SrLaNi2P2 (P-3m1)
functional: r²SCAN
zz component of the Sr electric-field-gradient tensor in its principal axis system: -5.02 ×10²¹ V/m²
quadrupole asymmetry parameter for strontium: 0.00
magnitude of e²qQ/h at the Sr site: 37.0 MHz
highest ν_NQR(Sr): 6.17 MHz
zz component of the La electric-field-gradient tensor in its principal axis system: -7.19 ×10²¹ V/m²
quadrupole asymmetry parameter for lanthanum: 0.00

C14H14O3P2S (P-1)
functional: r2SCAN+rVV10
zz component of the S electric-field-gradient tensor in its principal axis system: -28.2 ×10²¹ V/m²
quadrupole asymmetry parameter for sulfur: 0.58
magnitude of e²qQ/h at the S site: 47.3 MHz
highest ν_NQR(S): 24.9 MHz

tetragonal Bi1 K2 O6 U1 (P4/m)
functional: r²SCAN
zz component of the K electric-field-gradient tensor in its principal axis system: 1.08 ×10²¹ V/m²
quadrupole asymmetry parameter for potassium: 0.01
magnitude of e²qQ/h at the K site: 1.57 MHz
highest ν_NQR(K): 0.787 MHz

hexagonal Ag5 Ca3 F12 (P6̄2m)
functional: r²SCAN
zz component of the Ca electric-field-gradient tensor in its principal axis system: 3.71 ×10²¹ V/m²
quadrupole asymmetry parameter for calcium: 0.11
magnitude of e²qQ/h at the Ca site: 3.66 MHz
highest ν_NQR(Ca): 0.783 MHz

orthorhombic Al1 Cr1 Mg14 (Amm2)
functional: r²SCAN
zz component of the Cr electric-field-gradient tensor in its principal axis system: 0.78 ×10²¹ V/m²
quadrupole asymmetry parameter for chromium: 0.19
magnitude of e²qQ/h at the Cr site: 2.83 MHz
highest ν_NQR(Cr): 1.42 MHz
zz component of the Al electric-field-gradient tensor in its principal axis system: -0.39 ×10²¹ V/m²
quadrupole asymmetry parameter for aluminum: 0.36

trigonal Eu3 Nb2 O9 Zn1 (P3̄m1)
functional: r²SCAN
zz component of the Zn electric-field-gradient tensor in its principal axis system: -0.48 ×10²¹ V/m²
quadrupole asymmetry parameter for zinc: 0.00
magnitude of e²qQ/h at the Zn site: 1.41 MHz
highest ν_NQR(Zn): 0.423 MHz
zz component of the Nb electric-field-gradient tensor in its principal axis system: 0.66 ×10²¹ V/m²
quadrupole asymmetry parameter for niobium: 0.00

orthorhombic F5 O2 Ru1 (Immm)
functional: r2SCAN+rVV10
zz component of the Ru electric-field-gradient tensor in its principal axis system: 23.0 ×10²¹ V/m²
quadrupole asymmetry parameter for ruthenium: 0.01
magnitude of e²qQ/h at the Ru site: 256 MHz
highest ν_NQR(Ru): 76.9 MHz
zz component of the O electric-field-gradient tensor in its principal axis system: 12.6 ×10²¹ V/m²
quadrupole asymmetry parameter for oxygen: 0.14

Cu2AgZn2Ga2 (C2/m)
functional: r²SCAN
zz component of the Zn electric-field-gradient tensor in its principal axis system: -1.60 ×10²¹ V/m²
quadrupole asymmetry parameter for zinc: 0.19
magnitude of e²qQ/h at the Zn site: 4.73 MHz
highest ν_NQR(Zn): 1.41 MHz
zz component of the Ga electric-field-gradient tensor in its principal axis system: -4.36 ×10²¹ V/m²
quadrupole asymmetry parameter for gallium: 0.25